Within LDA, 2H-gold is found to have an average DOS within approximately ±0.2 eV of the Fermi level of 0.304 states/eV per atom and an average band velocity magnitude at EF of 12.82 10⁵ m/s. Within PBEsol+U, CaCo2Ge2 [I4/mmm] (with the lattice vectors of BaCo2Ge2) is found to have an average DOS within approximately ±0.2 eV of the Fermi level of 0.420 states/eV per atom.